DFT results

Cs$_{3}$CoO$_{3}$I (#2); r²SCAN+U+rVV10; ΔH$_{f}$: -1.5 eV per atom
Cs2Li3GaO4 (Ibam); HSE06; volume: 15 Å³/atom